Calculations on La-doped polar orthorhombic HfO2 (Pca2₁) with La on 12.5% of cation sites and charge-compensating vacancies on 3.12% of O sites (on a (111) polar-phase template at 0% epitaxial strain, in its own energetically favored orientation, one Hf28La4O62 quasirandom configuration) with DFT-PBEsol (remark: not checked against measurements) yield a computed band gap (counting any defect levels) of 3.95 eV.